DFT results

| crystal | space group | system | method | remark | result |
|---|---|---|---|---|---|
| antipolar Pbca-HfO2 with 12.5% of the host cations replaced by gadolinium and 3.12% of the oxygen sites left vacant to compensate | - | on a (001) polar-phase template at -2% epitaxial strain, in its own energetically favored orientation, one Hf28Gd4O62 quasirandom configuration | HSE06 on r2SCAN+rVV10 geometries | not checked against measurements; 4f levels left out | highest occupied level relative to that of the polar Pca2_1 film, aligned at the anions -0.14 eV; conduction band minimum relative to that of the polar Pca21 film (aligned at the anions) -0.15 eV |
| splitting of cyclo[C(CH2CH3)(O)CHCHCHCH] into an ethylcyclopentadienyl ligand and atomic oxygen (all adsorbed) on the (100) face of iridium | - | - | harmonic transition-state theory on r2SCAN+rVV10//rev-vdW-DF2 | the same calculation in rev-vdW-DF2 missed its lab check on barriers | log10(kf/s⁻¹) at 200 °C 6.0; log10(kf/s⁻¹) at 300 °C 7.3; log10(kf/s⁻¹) at 400 °C 8.2; log10 of the reverse reaction rate per site in s⁻¹ at unit coverages and 300 °C -0.3 |
| monoclinic O2Zr | #14 | hafnium-lanthanum pair (Hf_Zr–La_Zr), charge 0, spin 1/2, about C1 symmetry, nucleus: Hf with 7 O at 2.02 to 2.50 Å, part of the defect, 2.04 Å from the atom with the most spin | PBEsol on HSE06 geometries | a lower, rearranged state exists; the isotropic part lacks core polarization | Hf-177 isotropic HFCC -14.0 MHz; ¹⁷⁷Hf anisotropic hyperfine parameter b (A∥ = a + 2b) -0.60 MHz |
| uncovered amorphous HfO2 surface | - | etch step SOCl2(g) → Cl (on 1 Hf) + SOCl (on 1 Hf and 1 O), with the surface's O-Hf formed, and Hf-O parted (SOCl2 breaking its S-Cl bond), simulation cell with a 1.19 nm² cross-section parallel to the surface | rev-vdW-DF2//r2SCAN+rVV10 | not checked against measurements; one patch of a glass that a learned potential made | intrinsic barrier from the adsorbed state 0.37 eV; ETS − E_separated reactants -0.86 eV; Ea,rev 1.49 eV |
| SiBr2CH3* → SiBrCH3* + Br* on the Si-terminated Mo5Si3(110) surface | - | - | RPBE//rev-vdW-DF2 | the saddle is mainly another motion than the bond's breaking | activation energy (Ea) relative to the adsorbed reactant state 0.11 eV |
| the reaction RuCl2* + H* → RuCl* + HCl* on Al/Ru-terminated RuAl(110) | - | - | harmonic transition-state theory on RPBE//rev-vdW-DF2 | the barrier may be too low, as DFT didn't follow the whole path; the saddle is mainly another motion than the bond's breaking | log10 of the forward rate constant in site⁻¹ s⁻¹ at 200 °C and unit coverages -6.0; log10 of the forward rate constant in site⁻¹ s⁻¹ at 300 °C and unit coverages -2.4; log10 of the forward rate constant in site⁻¹ s⁻¹ at 400 °C and unit coverages 0.1; log10 of the reverse reaction rate per site in s⁻¹ at unit coverages and 300 °C 5.9 |
| a single Rh adatom on Pt(100) | - | - | PBEsol | the same calculation in r2SCAN+rVV10 missed its lab check on barriers; functionals disagree on its spin | activation energy for adatom hopping along the easiest direction 1.232 eV; energy barrier for the exchange mechanism with a surface atom 0.499 eV |
| Ge–Si bond cleavage in Ge(SiH3)3-SiH3 (a cluster model of SiGe) by NH2O⁻ in aqueous solution | - | reactants plus 3 explicit H2O, etchant conc. 1 M, direct non-adduct route | ωB97M-V/SMD//B3LYP-D4 | this method missed its lab check; no saddle was found, so a constrained structure stands in for it | G(TS1) − G(separated reactants) for Ge-O formation and Ge-Si cleavage at 25 °C 137.3 kJ mol⁻¹ |
| single adatom of Ge on a one-layer-thick MoTe2 sheet | - | - | PBEsol | not checked against measurements; functionals disagree on its spin | Eb of the adatom relative to the free atom (negative = bound) -1.470 eV |
| polar orthorhombic (Pca21) HfO2 with Ce on 12.5% of the cation sites | - | Hf28Ce4O64 SQS (one configuration), (001) film, in-plane strain -2% biaxial, single domain, long axis labelled 1, polarization axis labelled 3 with its sense taken from the fluorite parent | r2SCAN | not checked against measurements | effective piezoelectric coefficient d33,f of a clamped film along the film normal -1.75 pm/V |
| Mo3Si | #223 | nitrogen interstitial, lowest-energy site, N coordinated by 1 Si and 2 Mo, relative to gas-phase N2 | r2SCAN+rVV10 on rescaled r2SCAN geometries | not checked against measurements | solution energy E_sol excluding zero-point energy 2.27 eV; solution energy including r2SCAN zero-point energy 2.30 eV |
| sphalerite-structure Al0.75Sc0.25N:(Zn,Si) with 4.17 at.% Zn and 4.17 at.% Si relative to all cations | - | zero external stress, random alloy modelled by one Al32Sc12Si2Zn2N48 SQS | HSE06 on r2SCAN+rVV10 geometries | not checked against measurements | VBO vs. wurtzite phase, anion-site alignment 0.24 eV; CBO with respect to the wurtzite phase (anion-aligned, positive if higher than in wurtzite) -0.61 eV |